Calculated properties

With r2SCAN, we obtain for oxygen vacancy with incorporated fluorine near the interface between amorphous La2O3 and the amorphous SiO2 beneath it (6.1 Å into the a-La2O3 from interface 1) (remark: one site in one model; a metastable level in HSE06; includes a wider rearrangement of the stack; the same calculation in HSE06 missed its lab check) a (+2/+1) charge transition level above the a-La2O3 VBM of 0.33 eV.